Computed values

reaction RuO(dmbd)* → Ru(dmbd)* + O* on Ru(0001), dmbd: 2,3-dimethylbutadiene by RPBE//rev-vdW-DF2 -> forward activation barrier from the adsorbed reactant 0.02 eV
cyclo[CCH(O)CH2CH2CCHCHCH]_ad → CCHCHCHCCH2CH2CHO_ad on the (111) surface of Rh by optB88-vdW//rev-vdW-DF2 (remark: the same calculation in rev-vdW-DF2 missed its lab check) -> forward activation barrier from the adsorbed reactant 0.78 eV
CH2NH2(a) → CHNH2(a) + H(a) on the Si-terminated (112) face of the tetragonal polymorph of WSi2 by optB88-vdW//rev-vdW-DF2 (remark: the same calculation in rev-vdW-DF2 missed its lab check; the barrier may be too low, as DFT didn't follow the whole path) -> forward activation barrier from the adsorbed reactant 1.22 eV
the reaction SiIOC(CH3)(CHC(CH3)(O))* → SiOC(CH3)(CHC(CH3)(O))* + I* on Co/Si-terminated CoSi(100) by optB88-vdW//rev-vdW-DF2 (remark: the same calculation in rev-vdW-DF2 missed its lab check; close to its periodic image, so may depend on the cell's size) -> forward activation barrier from the adsorbed reactant 0.69 eV
the reaction SiCl2CH2CHCH2* → CH2CHCH2* + SiCl2* on Si-terminated CoSi2(111) by optB88-vdW//rev-vdW-DF2 (remark: the same calculation in rev-vdW-DF2 missed its lab check) -> forward activation barrier from the adsorbed reactant 0.44 eV
reaction Mo(C6H6)* → Mo(cyclo[CCHCHCHCHCH])* + H* on Mo(321) by rev-vdW-DF2 (remark: this method missed its lab check; the barrier may be far too high, as the path may not begin at the reactant's lowest pose) -> forward activation barrier from the adsorbed reactant 0.94 eV
decomposition of an adsorbed C6 chain to adsorbed CCCCC and a carbon adatom on the (111) surface of iridium, chain-C6: a chain of bare carbon atoms by r2SCAN+rVV10//rev-vdW-DF2 (remark: the same calculation in rev-vdW-DF2 missed its lab check) -> forward activation barrier from the adsorbed reactant 1.43 eV
splitting of surface-bound MoO2(NH)Cl into surface-bound MoO2NCl and one hydrogen adatom on the (001) face of beta-Mo2N terminated by molybdenum and nitrogen by rev-vdW-DF2 (remark: this method missed its lab check; the program warned about an electronic state) -> forward activation barrier from the adsorbed reactant 1.38 eV
the reaction Ti(N(CH3)2)2(Cp)* → Ti(N(CH3)2)(Cp)* + N(CH3)2* on Al-terminated γ-TiAl(110) by RPBE//rev-vdW-DF2 (remark: may include the slab's own magnetism; the program warned about an electronic state) -> forward activation barrier from the adsorbed reactant 0.39 eV
the reaction Ru(chd)(CO)2* → Ru(chd)(CO)* + CO* on Ru/Si-terminated CsCl-type RuSi(110), chd: 1,3-cyclohexadiene by r2SCAN+rVV10//rev-vdW-DF2 (remark: the same calculation in rev-vdW-DF2 missed its lab check) -> forward activation barrier from the adsorbed reactant 0.14 eV
reaction Mo((CH3)3CN)2(N(CH3)2)2* → Mo(CH3C(CH2)(CH3)N)((CH3)3CN)(N(CH3)2)2* + H* on Si-terminated tetragonal MoSi2(112) by r2SCAN+rVV10//rev-vdW-DF2 (remark: the same calculation in rev-vdW-DF2 missed its lab check) -> forward activation barrier from the adsorbed reactant 1.89 eV, Ea,app (from the gas-phase reactant) -1.58 eV
the reaction Ti(C6H6)2* → Ti(cyclo[CCHCHCHCHCH])(C6H6)* + H* on Si-terminated C49-TiSi2(021) (axes a < c < b) by r2SCAN+rVV10//rev-vdW-DF2 (remark: the same calculation in rev-vdW-DF2 missed its lab check) -> forward activation barrier from the adsorbed reactant 0.45 eV, Ea,app (from the gas-phase reactant) -0.53 eV
surface reaction CH3CH(CH3)NC(CH3)NC(CH)CH3_ads → CH3CH(CH3)NCCH3_ads + CH3C(CH)N_ads at the Al/Ni-terminated (110) surface of NiAl by rev-vdW-DF2 (remark: this method missed its lab check) -> forward activation barrier from the adsorbed reactant 1.06 eV
surface decomposition of CH3CH* to CH2CH* + H* on the Al termination of Al3Ta(110) by r2SCAN+rVV10//rev-vdW-DF2 (remark: the same calculation in rev-vdW-DF2 missed its lab check) -> forward activation barrier from the adsorbed reactant 1.23 eV
reaction Si2H6* → SiH3SiH2* + H* on Si-terminated ZrSi2(021) (axes c < a < b) by r2SCAN+rVV10//rev-vdW-DF2 (remark: the same calculation in rev-vdW-DF2 missed its lab check; a pose with a barely broken bond is lower) -> forward activation barrier from the adsorbed reactant 0.10 eV
CHNH* dissociation to CH* + NH* on NbSi2(10-12)-Si by RPBE//rev-vdW-DF2 -> forward activation barrier from the adsorbed reactant 0.72 eV
SiHCH3* → CH3* + SiH* on W(110) by optB88-vdW//rev-vdW-DF2 (remark: the same calculation in rev-vdW-DF2 missed its lab check) -> forward activation barrier from the adsorbed reactant 1.06 eV
surface decomposition of CH3F* to CH3* + F* on the Al termination of Al3Ti(110) by rev-vdW-DF2 (remark: this method missed its lab check) -> forward activation barrier from the adsorbed reactant 0.54 eV, Ea,app (from the gas-phase reactant) 0.30 eV
the reaction (EtCp)* → cyclo[C(CHCH3)CHCHCHCH]* + H* on Al-terminated RuAl(100) by r2SCAN+rVV10//rev-vdW-DF2 (remark: the same calculation in rev-vdW-DF2 missed its lab check) -> forward activation barrier from the adsorbed reactant 1.04 eV
the reaction Cu(dmap)2* → Cu(dmap)* + dmap* on Al-terminated θ-CuAl2(001) precovered with 3.8 CH3 per nm², 1.83 nm² cell, dmap: 1-dimethylamino-2-propoxide by r2SCAN+rVV10//rev-vdW-DF2 (remark: the same calculation in rev-vdW-DF2 missed its lab check on clean surfaces' barriers; the surface itself rearranges; the layer rearranges into a higher form than its reference, and a lower one may exist; the saddle has no imaginary mode on a rigid slab; the search may have missed a lower arrangement of the layer) -> forward activation barrier from the adsorbed reactant 0.02 eV
H-transfer step from adsorbed CH3C(N)NH to the Co(0001) surface, CH3C(N)NH* → CH3C(N)N* + H* by RPBE//rev-vdW-DF2 -> forward activation barrier from the adsorbed reactant 1.35 eV
CH3NCCH2* decomposition to CH3NC* + CH2* on an Si-terminated MnP-type RhSi(011) slab with axes labelled so that b < a < c by optB88-vdW//rev-vdW-DF2 (remark: the same calculation in rev-vdW-DF2 missed its lab check) -> forward activation barrier from the adsorbed reactant 1.27 eV, Ea,app (from the gas-phase reactant) -0.91 eV
reaction AlH2(Cp)* → AlH2* + (Cp)* on Al/Ir-terminated IrAl(110) by r2SCAN+rVV10//rev-vdW-DF2 (remark: the same calculation in rev-vdW-DF2 missed its lab check; a bond is so stretched that an adsorbate may be little more than its pieces; the barrier may be far too high, as the path may not begin at the reactant's lowest pose) -> forward activation barrier from the adsorbed reactant 1.89 eV
reaction CH* → C* + H* on Ni/Si-terminated NiSi(010) (axes b < a < c) by RPBE//rev-vdW-DF2 -> forward activation barrier from the adsorbed reactant 1.08 eV
surface decomposition of SiBr3I* to SiBr2I* + Br* on the Si termination of TaSi2(10-12) by RPBE//rev-vdW-DF2 (remark: the reactant is unbound in this method, so this means little) -> forward activation barrier from the adsorbed reactant 0.52 eV
the reaction SiF2N(CH3)2* → N(CH3)2* + SiF2* on Si-terminated NiSi2(111) by optB88-vdW//rev-vdW-DF2 (remark: the same calculation in rev-vdW-DF2 missed its lab check) -> forward activation barrier from the adsorbed reactant 0.61 eV